We ran HSE06 on r2SCAN geometries on tellurium-doped Si3Ge (P-4m2) containing 3.8×10²⁰ cm⁻³ of substitutional Te_Si (1.04% of that sublattice) (ordered alloy, periodic neutral dopants, site beside 2 Si and 2 Ge, undoped r2SCAN lattice, site symmetry mm2, no SOC) (remark: not checked against measurements) and found that its theoretical band gap of the undoped host is 0.905 eV.
When a surface O atom (bonded to H and Al, and to Zr of the adsorbate; 0.1 Å below the adsorbate-free surface's top heavy atom) beside the adsorbed product of the step O-H* + ZrCp(NMe2)3 → O-Zr(C5H5)(NMe2)2* + HNMe2 on (0001) face of alpha-phase Al2O3, hydroxylated to 5.1 terminally bound and 5.1 bridge-bonded OH per nm² (adsorbed at a surface density of 0.73 × 10¹⁴ per cm²) is calculated with r2SCAN ΔSCF on r2SCAN+rVV10 geometries (remark: its lab check passed, but had no case like this; the product may have lower forms), the core-level O 1s binding energy (from the vacuum level of the adsorbate-free surface, calibrated to one measured line) is 538.76 eV, the core-level O 1s binding-energy shift (relative to the substrate's own line) is 2.24 eV, the initial-state part of the O 1s shift (relative to the substrate's own line) is 1.89 eV and the final-state (screening) part of the O 1s shift (relative to the substrate's own line) is 0.35 eV.
When a Ga atom (bonded to 4 O; 3.77 Å from the defect) at an O vacancy holding one H (charge -1; as H on metal; the missing O was bonded to 3 Ga; nearest metals Ga at 1.8 Å, Ga at 1.8 Å, Ga at 2.0 Å, Ga at 3.3 Å and Ga at 3.6 Å) in amorphous In-Ga mixed oxide with a molar In-to-Ga ratio of 1:5 is calculated with DFT (r2SCAN) (remark: not checked against measurements; a learned potential made the glass; metals trap two of the electrons, and in HSE06 such forms are almost never as stable as charge +1; without the cell's charged background, about 0.2 eV higher per unit of positive charge; with the core hole its sign may differ), the initial-state Ga 1s binding-energy shift (relative to its element's mean in the defect-free film) is 0.30 eV and the initial-state Ga 1s binding-energy shift (relative to the same atom without the defect) is -0.03 eV.
We ran PBEsol ΔSCF on r2SCAN geometries on Au at an interstitial site in gallium nitride (GaN) (charge +1, atom: N with 3 Ga at 1.90 to 2.04 Å and 1 Au at 1.97 Å, 2.0 Å from the defect) (remark: such values missed their lab check) and found that its core-level N 1s binding-energy shift (relative to the perfect crystal) is 0.09 eV.
When the reaction cyclo[C(CHC)CH(O)CHCHCH]* + O* → cyclo[C(CHC)CH(O)CHCCH]* + OH* on Rh(100) is calculated with RPBE//rev-vdW-DF2, the activation barrier from the separately adsorbed reactants is 1.45 eV.
When a Si atom (bonded to 4 O at 1.61 to 1.65 Å; 2.6 Å from the defect's centre; 1.2 Å into the amorphous SiO2 from the interface) at an O vacancy (charge +2; 0.6 Å into the amorphous SiO2 from the interface) in a stack of monoclinic HfO2(001) on amorphous SiO2 is calculated with r2SCAN ΔSCF on HSE06 geometries (remark: atoms' shifts narrowly missed their lab check; one small model of the interface; the frozen core made Si's shifts 12% too large in test molecules), the core-level Si 2p binding-energy shift (relative to the mean line inside the amorphous SiO2 without the defect) is 0.32 eV.
When the reaction MoH2(EtCp)2* → MoH(EtCp)2* + H* on Mo(110) precovered with 9.1 H per nm² (periodic surface cell of 1.75 square nanometres) is calculated with rev-vdW-DF2 (remark: this method missed its lab check on clean surfaces' barriers; an adsorbate's ring lies on the surface, and has nearly left its metal), the activation barrier from the adsorbed reactant is 0.24 eV.
When an In atom (with a share of the trapped electrons; neighbours O at 2.08, 2.25, 2.36 and 2.49 Å; nearest metal Zn at 2.76 Å; 1.8 Å from the defect) at an O vacancy with one H 4.4 Å away (charge -1; as H on metal; the missing O was bonded to 2 In and 2 Zn; the metals nearest to the vacant site are In at 1.8 Å, In at 2.0 Å, Zn at 2.2 Å, Zn at 3.2 Å and In at 3.5 Å) in amorphous In-Zn mixed oxide with a molar In-to-Zn ratio of 2:1 is calculated with LAK ΔSCF on r2SCAN geometries (remark: not checked against measurements; a learned potential made the glass; the structure isn't a minimum in HSE06; it may ionize in a larger cell; metals trap two of the electrons, and in HSE06 such forms are almost never as stable as charge +1; without the cell's charged background, about 0.2 eV higher per unit of positive charge), the core-level In 3d binding-energy shift (relative to its element's mean in the defect-free film) is -0.31 eV.
When gaseous pyrazole is calculated with binary-encounter-Bethe (BEB) theory on G0W0 levels//ωB97X-D3(BJ) (remark: not checked against measurements), the total electron-impact ionization cross section at 70 eV is 10.9 Å², the total electron-impact ionization cross section at 100 eV is 10.7 Å², the total electron-impact ionization cross section at 200 eV is 8.64 Å², the total electron-impact ionization cross section at 500 eV is 5.13 Å² and the total electron-impact ionization cross section at 1000 eV is 3.12 Å².
When the etch step (*N)Si(OH)3 + H2O(g) → *NH + Si(OH)4(g) (H2O breaking the last Si-N back bond, with a neighbouring group of the surface as the proton's relay; once the site has reacted with 2 H2O) on amorphous Si3N4 with NH2 and NH surface densities of 4.3 and 4.3 nm⁻² (Si site, reactant r(Si-O) = 1.63, 1.64, 1.64 Å and r(Si-N) = 1.71 Å, rupture of the 1.71 Å bond, A_cell = 1.16 nm²) is calculated with rev-vdW-DF2//r2SCAN+rVV10 (remark: not checked against measurements; its edge-sharing tetrahedra may be unusually reactive; one patch of a glass that a learned potential made; one site of one small amorphous model; the surface is metastable, as it has a lower form), the reaction energy (from the separated reactants to the separated products) is 0.74 eV and the reaction energy (from the separated reactants to the adsorbed products, before desorption) is -0.38 eV.
When the band of the antisymmetric deformation of CH3 bonded to Al (8 modes per cell) at the reacting site after the step O-SiMe3* + Al2Me6 → O-Al2Me5* + SiMe4 (earlier: SiMe3(NMe2) binds at O-H and loses NMe2 as HNMe2) on α-cristobalite SiO2(101) slab bearing 4.9 single silanols (≡Si-OH) per square nanometer of surface (slab model with a cell area of 1.6 nm²) is calculated with r2SCAN+rVV10 (remark: such values missed their lab check in r2SCAN+rVV10; the product may have lower forms), the harmonic wavenumber of the band's lowest mode is 1437 cm-1, the harmonic wavenumber of the band's highest mode is 1477 cm-1, the harmonic wavenumber (as seen by a field normal to the surface) is 1449 cm-1 and the harmonic wavenumber (as seen by a field parallel to the surface) is 1459 cm-1.
When the gas-phase dissociative ionization e⁻ + Zr(OMe)4(NHMe2) → Zr(OMe)4 + HNMe2⁺ + 2 e⁻ is calculated with B2GP-PLYP-D3(BJ)//ωB97X-D3(BJ) (remark: not checked against measurements), the thermochemical threshold energy at 0 K is 8.92 eV.
When a Si atom (bonded to 2 Si at 2.40 to 2.44 Å and 1 Ge at 2.46 Å; 0.0 Å from the defect's centre; 0.2 Å into the Si0.5Ge0.5 from the Si0.5Ge0.5/SiO2 interface at the channel's upper face) at a Si dangling bond (backed by two Si and one Ge) (charge -1; 0.2 Å into the Si0.5Ge0.5 from the Si0.5Ge0.5/SiO2 interface at the channel's upper face) in a stack of HfO2/SiO2 dielectric stack on the (001) surface of Si0.5Ge0.5 constrained in plane to the Si lattice constant is calculated with hybrid DFT (HSE06) (remark: one small model of the interface; the alloy is an ordered stand-in), the intrinsic-atomic-orbital (IAO) charge of Si (ground state) is -0.27 e.
When an O atom (bonded to 3 In at 2.04 to 2.14 Å) in amorphous In-Ga mixed oxide with a molar In-to-Ga ratio of 2:1 (undefected host, quenched structure no. 6) is calculated with HSE06 on r2SCAN geometries (remark: such values missed their lab check; a learned potential made the glass), the quadrupole coupling C_Q of ¹⁷O is 6.22 MHz.
We ran DFT (r2SCAN) on Ir at an interstitial site in 4H-silicon carbide (4H polytype, charge state +1) and found that its Bader charge of C (one atom 1.8 Å from the defect's centre) is -1.54 e, its Bader charge of C (mean over 2 atoms 2.2 Å from the defect's centre) is -2.50 e, its Bader charge of Si (mean over 2 atoms 2.2 Å from the defect's centre) is 2.59 e, its Bader charge of Si (one atom 2.5 Å from the defect's centre, the lower in value of 2 sorts there) is 2.69 e, its Bader charge of Si (one atom 2.5 Å from the defect's centre, the higher in value of 2 sorts there) is 2.75 e and its Bader charge of Si (mean over 2 atoms 2.7 Å from the defect's centre) is 2.71 e.
When SiFI2* → SiI2* + F* on Si/Ti-terminated Ti5Si3(0001) is calculated with RPBE//rev-vdW-DF2 (remark: not checked against measurements; the program warned about an electronic state), the reaction energy (each species adsorbed separately) is -1.04 eV.
We ran LDA on PBEsol geometries on Re randomly substituted for Cu in copper dialuminide (CuAl2) (space group No. 140) (concentration 36% on the copper sublattice, 11.9 per 100 sites overall) (remark: not fully relaxed) and found that its density of states at the Fermi level is 0.41 states/(eV atom).
When tantalum nitride (TaN) (space group No. 189) (ε-phase, tensile loading axis [0001], lateral and shear stresses relaxed) is calculated with DFT (r2SCAN) (remark: past the first instability in r2SCAN), the volume change (at 20% tensile strain) is 11.9 %, the volume change (at 22.5% tensile strain) is 13.8 %, the volume change (at 25% tensile strain) is 15.6 %, the volume change (at 27.5% tensile strain) is 17.7 %, the volume change (at 30% tensile strain) is 19.5 % and the volume change (at 32.5% tensile strain) is 21.5 %.
We ran transition-state theory on PBE0-D3(BJ) on the gas-phase reaction Sr(NEt2)2 → SrH(NEt2) + EtN=CHMe (remark: not checked against measurements; the saddle lies below the separated products) and found that its log10 of the high-pressure rate constant in s⁻¹ (200 °C) is 2.0.
We ran DFT (r2SCAN) on an O atom (bonded to 1 Ga and 2 Zn; 2.86 Å from the defect) at an O vacancy (charge 0; the missing O was bonded to 1 Ga and 2 Zn; nearest metals Ga at 1.5 Å, Zn at 1.5 Å, Zn at 2.2 Å, Zn at 3.2 Å and Zn at 3.6 Å) in amorphous Ga-Zn mixed oxide with a molar Ga-to-Zn ratio of 1:5 (remark: not checked against measurements; a learned potential made the glass; with the core hole its sign may differ) and found that its initial-state O 1s binding-energy shift (relative to its element's mean in the defect-free film) is -0.17 eV and its initial-state O 1s binding-energy shift (relative to the same atom without the defect) is -0.03 eV.
When an Al atom (bonded to 3 H and N) of intact adsorbed AlH3(NMe3) on Ir(111) with a quarter monolayer of O adsorbed at fcc hollows in a (2×2) pattern (adsorbed at a surface density of 0.98 × 10¹⁴ per cm²) is calculated with RPBE ΔSCF on r2SCAN+rVV10 geometries (remark: its lab check passed, but had no case like this; its calibration, in a metal, may not carry over; at best metastable, as a reacted form is lower), the core-level Al 2p3/2 binding energy (from the Fermi level, calibrated to one measured line) is 72.12 eV.
We ran optB88-vdW//rev-vdW-DF2 on the reaction Ru(cod)(CO)3* → Ru(cyclo[CCH2CH2CHCHCH2CH2CH])(CO)3* + H* on Ru(0001) precovered with 7.5 O per nm² (1.59 nm² cell, cod: 1,5-cyclooctadiene) (remark: the same calculation in rev-vdW-DF2 missed its lab check on clean surfaces' barriers; a ligand is bound by another atom than usual) and found that its activation barrier from the adsorbed reactant is 0.83 eV.
We ran r2SCAN+rVV10 on the ligand transfer F* + SiCl2(CH3)2 → Cl* + SiFCl(CH3)2, which hands Cl to a top Pb atom (originally bonded to 7 F) on β-PbF2 (111) facet (in-plane supercell area: 1.35 nm2) (remark: may include a rearrangement of the surface) and found that its zero-point correction to the reaction energy (from the separated reactants to the separated products) is 0.02 eV.
When the reaction Si2Cl6* → 2 SiCl3* on Si-terminated CoSi2(111) precovered with 2.7 (EtCp) per nm² (periodic surface cell of 1.49 square nanometres) is calculated with optB88-vdW//rev-vdW-DF2 (remark: the same calculation in rev-vdW-DF2 missed its lab check on clean surfaces' barriers; only an estimate, as no saddle converged; the clean surface's cell may differ in width; the clean surface's value is doubtful; it binds differently on the clean surface), the energy of the transition state less that on the clean surface, both relative to the gas is 0.96 eV.
We ran DFT (PBEsol) on Na on Ge's site in diamond-cubic Ge (space group Fd-3m) (charge -3, Na relaxed off the site, like an interstitial beside a vacancy) (remark: from a small supercell, whose images affect the defect strongly) and found that its distance from Na to Ge (the nearest Ge among the neighbors of Na and of its starting site) is 2.76 Å, its distance from Na to Ge (the 2nd nearest Ge among the neighbors of Na and of its starting site) is 2.77 Å, its distance from Na to Ge (the 3rd to 4th nearest Ge among the neighbors of Na and of its starting site) is 2.79 Å, its distance from Na to Ge (the 5th to 6th nearest Ge among the neighbors of Na and of its starting site) is 3.16 Å and its distance from Na to Ge (the 7th nearest Ge among the neighbors of Na and of its starting site) is 3.18 Å.
When Te on O's site in monoclinic HfO2 (space group P21/c) (charge -1, spin 1/2, on the O site with 3 Hf at a mean 2.08 Å, about C1 symmetry, nucleus: Hf with 7 O at 2.05 to 2.28 Å, 5.45 Å from the atom with the most spin) is calculated with PBEsol on HSE06 geometries (remark: hardly checked against measurements for such a metal; the orbital term is left out, and may be large; the isotropic part lacks core polarization), the isotropic ¹⁷⁷Hf hyperfine coupling a is 10.7 MHz and the axial ¹⁷⁷Hf hyperfine coupling b (A∥ = a + 2b) is -0.32 MHz.
When SiHCl2 on Ni/Si-terminated NiSi(111) + 0.6 iPr-dad/nm² precoverage (1.54 nm² cell, iPr-dad: 1,4-diisopropyl-1,4-diazabutadiene) is calculated with RPBE//rev-vdW-DF2 (remark: the same calculation in rev-vdW-DF2 missed its lab check on clean surfaces; the clean surface's cell may differ in width), the change in adsorption energy from the clean surface (positive if weaker) is -0.03 eV.
We ran r2SCAN with HSE06 band edges on Se on O's site in Zn2SnO4 (space group P4122) (on the 8d site with 3 Zn + 1 Sn neighbours at a mean 2.04 Å) (remark: a further charge may be stable) and found that its highest stable charge is 4 e and its lowest stable charge is 0.00 e.
We ran B3LYP-D4/C-PCM on the intermediate in the aqueous cleavage of the Si-C bond of SiF3-CH2Si(OH)3 (a cluster model of SiC or SiCO) by OH⁻ (3 further explicit waters, etchant at 1 mol/L, associative path; at this point: adduct) and found that its Si-C distance (bond to the leaving group) is 1.930 Å.
When a Ga atom (bonded to 5 O; 3.64 Å from the defect) at interstitial H (charge -1; as H on metal; nearest metals Ga at 1.5 Å, Ga at 2.6 Å, Ga at 2.9 Å, In at 2.9 Å and Ga at 3.0 Å) in amorphous In-Ga mixed oxide with a molar In-to-Ga ratio of 1:1 is calculated with HSE06 on r2SCAN geometries (remark: such values missed their lab check; a learned potential made the glass; usually not the lowest form at this charge; includes a lasting rearrangement of the glass), the quadrupole coupling C_Q of ⁷¹Ga is 21.4 MHz.
When an O atom (neighbours Ga at 1.84 Å (which has 4 O), Ga at 1.90 Å (4 O), Ga at 1.93 Å (4 O); 2.56 Å from the defect) at an O vacancy holding one H (charge +1; as H on metal; the missing O was bonded to 2 Ga and 1 Zn; nearest metals Ga at 1.9 Å, Zn at 2.0 Å, Ga at 2.5 Å, Ga at 2.5 Å and Zn at 3.5 Å) in amorphous Ga-Zn mixed oxide with a molar Ga-to-Zn ratio of 2:1 is calculated with HSE06 ΔSCF on r2SCAN geometries (remark: not checked against measurements; a learned potential made the glass; includes a lasting rearrangement of the glass; without the cell's charged background, about 0.2 eV higher per unit of positive charge), the core-level O 1s binding-energy shift (relative to its element's mean in the defect-free film) is 1.03 eV.
We ran PBEsol ΔSCF on r2SCAN+rVV10 geometries on an O atom (in O2; bonded to O, and to Ga of the surface) of reacted O3 (split into O2 (on As and Ga) and O (on As and Ga)) on clean In0.5Ga0.5As(110) surface (adsorbed at a surface density of 0.69 × 10¹⁴ per cm²) (remark: its lab check passed, but had no case like this; the alloy is an ordered stand-in; other products may be lower; less sure, as electrons probably drifted into a level that the hole pulls down) and found that its core-level O 1s binding energy (from the vacuum level of the adsorbate-free surface, calibrated to one measured line) is 536.02 eV.